Calculated properties

Q: What does r2SCAN give for Sr6La3Ga2GeV6O27 (space group P-31m)?
A: The ρ_calc is 6.08 g/cm3, the energy above the convex hull of competing phases is 48 meV per atom, the atomisation energy per atom is 6.01 eV/atom and the density of states at the Fermi level is 0.23 per eV per atom.

Q: What does r2SCAN+U give for Fe2VO5 (space group C2/c)?
A: The ρ_calc is 4.90 g/cm3 and the energy above the convex hull of competing phases is 30 meV per atom.

Task: estimate the r2SCAN+rVV10 result for Ag2Pb2Te3 (space group R-3m).
Answer: ρ_calc 8.08 g/cm3 and atomisation energy per atom 3.16 eV/atom

Q: What does r2SCAN give for VIrSi (space group F-43m, cubic)?
A: The ρ_calc is 9.67 g/cm3, the energy above the convex hull of competing phases is 62 meV per atom and the atomisation energy per atom is 6.23 eV/atom.

Q: What does r2SCAN give for h-BN-type MgO?
A: The ρ_calc is 3.04 g/cm3, the energy above the convex hull of competing phases is 62 meV per atom and the atomisation energy per atom is 5.19 eV/atom.
Measurements on MgO (Fm-3m) find a density of 3.579 g/cm³ (single crystal, 298 K) and a cohesive energy of 1000 kJ/mol, or 5.182 eV per atom.

Task: estimate the r2SCAN+D4 result for HgCN2 (space group P2_1/c, monoclinic).
Answer: ρ_calc 6.53 g/cm3 and energy above the convex hull of competing phases 434 meV per atom

Q: What does HSE06 give for Zr2MoN4 (space group Pnma, orthorhombic)?
A: The ρ_calc is 6.95 g/cm3 and the energy above the convex hull of competing phases is 158 meV per atom.

Task: estimate the r2SCAN result for Ca2BeSi2O7 (space group P-42_1m, tetragonal).
Answer: ρ_calc 3.12 g/cm3, energy above the convex hull of competing phases -11 meV per atom and atomisation energy per atom 6.34 eV/atom
In the lab, Ca2BeSi2O7 (P-421m) shows a density of 3.113 g/cm³ (gugiaite, X-ray density).

Q: What does r2SCAN give for Y2TiNb3N8 (space group Cm, monoclinic)?
A: The ρ_calc is 6.33 g/cm3, the energy above the convex hull of competing phases is -2 meV per atom, the atomisation energy per atom is 6.56 eV/atom and the density of states at the Fermi level is 0.08 per eV per atom.

Q: What does r2SCAN+U give for spinel Ni2GeO4?
A: The ρ_calc is 6.03 g/cm3 and the energy above the convex hull of competing phases is -49 meV per atom.

Task: estimate the r2SCAN+U result for Na10Cu5Ti4GeO20 (space group C2/m, monoclinic).
Answer: ρ_calc 4.45 g/cm3 and energy above the convex hull of competing phases 38 meV per atom

Q: What does r2SCAN give for Mg7BeSi16O40 (space group P2, monoclinic)?
A: The ρ_calc is 2.31 g/cm3, the energy above the convex hull of competing phases is 42 meV per atom and the atomisation energy per atom is 6.19 eV/atom.